Q: What does r²SCAN+rVV10 give for Mg₂GeI₆ [P3̄1m]?
A: The mean Bader basin volume V_Bader of Mg is 6.5 Å3, the mean Bader basin volume V_Bader of Ge is 19.0 Å3 and the mean Bader basin volume V_Bader of I is 46.7 Å3.

Q: What does r2SCAN give for Ba₂Mg₅In₃ [Ibam]?
A: The mean Bader basin volume V_Bader of Ba is 31.5 Å3, the mean Bader basin volume V_Bader of Mg is 15.7 Å3 and the mean Bader basin volume V_Bader of In is 53.6 Å3.

Task: estimate the r2SCAN result for Pd₃CuAu [C2/c].
Answer: mean Bader basin volume V_Bader of Pd 15.2 Å3, mean Bader basin volume V_Bader of Cu 11.3 Å3 and mean Bader basin volume V_Bader of Au 17.3 Å3

Q: What does r2SCAN give for SnOF₂ [P2₁]?
A: The mean Bader basin volume V_Bader of Sn is 9.9 Å3, the mean Bader basin volume V_Bader of O is 14.1 Å3 and the mean Bader basin volume V_Bader of F is 13.1 Å3.